Computed values

When rhombohedral CoPd2Ag (R-3m, #166) is calculated with r2SCAN, the reflectivity (450 nm) is 58 %, the reflectivity (550 nm) is 59 %, the reflectivity (633 nm) is 61 % and the reflectivity (650 nm) is 62 %.
We ran r2SCAN+rVV10 on rhombohedral BaPb2Sb2 (R-3m, #166) and found that its heat of formation is -0.60 eV/atom.
When rhombohedral Ba2UVO6 (R-3m, #166) is calculated with r2SCAN+U, the magnetic moment per atom is 0.30 Bohr magnetons per atom.
When monoclinic Na3TlBi2Se6 (C2/m, #12) is calculated with r2SCAN+rVV10, the heat of formation is -0.79 eV/atom.
When Ti4MoCo5 (P4/mmm) is calculated with r2SCAN, the average QTAIM atomic volume of Ti is 9.9 Å3, the average QTAIM atomic volume of Mo is 15.2 Å3 and the average QTAIM atomic volume of Co is 15.8 Å3.
We ran r2SCAN on orthorhombic Pd2PtSe4 (Imma, #74) and found that its N(E_F) with SOC is 0.34 per eV per atom.
We ran r2SCAN+rVV10 on orthorhombic SiH2ClF (Cmc2_1, #36) and found that its electron effective mass m* is 0.66 m_0.
We ran r2SCAN+rVV10 on monoclinic C8H12MgN2O8 (P2_1/c, #14) and found that its elastic stiffness constant C46 is 4.1 GPa.
When TiWMn (Cmcm) is calculated with r2SCAN, the average Ti Bader charge is 1.25 e, the average W Bader charge is -0.70 e and the average Mn Bader charge is -0.55 e.
When orthorhombic CdGeAsP (I2_12_12_1, #24) is calculated with r2SCAN, the bandgap pressure coefficient α_P is 91.4 meV/GPa, the calculated volumetric deformation potential of the energy gap is -6.15 eV, the calculated direct band gap deformation potential ∂E_g,dir/∂ln V is -6.15 eV and the modulus of hydrostatic compression is 67.3 GPa.
When HfCuSi2 (P4/nmm) is calculated with r2SCAN, the average interband contribution to Im(ε) in the 800–2500 nm range is 24.
We ran r2SCAN+rVV10 shifted to the HSE06 gap on tetragonal potassium tetrachloroiodate (I4/mcm, #140) and found that its direct absorption edge (α = 1 μm⁻¹) is 3.53 eV, its calculated blueshift of the absorption onset from the bandgap is 0.10 eV, its direct absorption edge (α = 10 μm⁻¹) is 3.96 eV, its optical absorption coefficient for vertical transitions at a wavelength of 589 nm is 0.00 per μm and its ideal solar conversion efficiency of a 0.5 micron thick PV cell without phonon-assisted absorption is 1.0 %.